DFT results

At the r²SCAN+rVV10 level, one Hf atom on free-standing pristine monolayer 1H-WSe2 (at the transition state for passing through) (remark: the highest hop lies on one face, not in the crossing) shows a deformation energy of the sheet of 1.07 eV. At the r²SCAN+rVV10 level, one Cu atom on free-standing monolayer 1T-TiS2 with two S vacancies, one in each face and as close as they can be (at the transition state for passing through) shows a deformation energy of the sheet of 0.90 eV. According to r²SCAN+rVV10, Mn/1H-WS₂ free-standing monolayer with two adjacent top-face S monovacancies (one Mn atom) (at the transition state for passing through) has a deformation energy of the sheet of 4.45 eV. According to r²SCAN+rVV10, one In atom on suspended single-layer 1H-WSe₂ with a vacancy cluster of one W plus three nearest-neighbour Se atoms, cut from the top face (at the transition state for passing through) has a deformation energy of the sheet of 0.48 eV. At the rev-vdW-DF2 level, one Al atom on free-standing monolayer 1H-TaS2 with two S vacancies, one in each face and as close as they can be (at the transition state for passing through) shows a deformation energy of the sheet of 2.48 eV. According to r²SCAN+rVV10, one Na atom adsorbed on 6% biaxially tensile-strained free-standing pristine monolayer 1H-MoS₂ (at the transition state for passing through) has a deformation energy of the sheet of 4.08 eV. According to r²SCAN+rVV10, Fe/1H-MoSe₂ free-standing monolayer with one Se2 double vacancy, both Se atoms of a column removed (one Fe atom) (at the transition state for passing through) has a deformation energy of the sheet of 3.06 eV. At the r²SCAN+rVV10 level, Ru/1H-MoTe₂ monolayer with one upper-face Te monovacancy (one Ru atom, no substrate) (at the transition state for passing through) shows a deformation energy of the sheet of 2.12 eV. At the r²SCAN+rVV10 level, one Li atom on free-standing monolayer 1T-SnS2 with two S vacancies, one in each face and as close as they can be (at the transition state for passing through) shows a deformation energy of the sheet of 1.72 eV. According to rev-vdW-DF2, single Nb atom on freestanding pristine monolayer 1H-TaS₂ (at the transition state for passing through) has a deformation energy of the sheet of 5.81 eV. According to r²SCAN+rVV10, single Ca atom on freestanding pristine monolayer 1H-MoTe₂ (at the transition state for passing through) has a deformation energy of the sheet of 4.74 eV. At the r²SCAN+rVV10 level, individual Ni atom on a free-standing 1H-MoSe₂ monolayer in which O occupies one Se site of the upper Se plane (at the transition state for passing through) (remark: the path crosses beside the opening) shows a deformation energy of the sheet of 2.55 eV.